DFT results

| Crystal | System | Functional | Remark | Segregation energy at the most stable site, relative to a substitutional site in bulk CoSi$_2$ (negative = favorable segregation) [eV] |
|---|---|---|---|---|
| Zn on the Si site at the Σ11 (113)[1$\bar{1}$0] symmetric tilt grain boundary in fluorite CoSi$_2$ | one solute atom per 0.94 nm² | r2SCAN meta-GGA | not checked against measurements | -1.03 |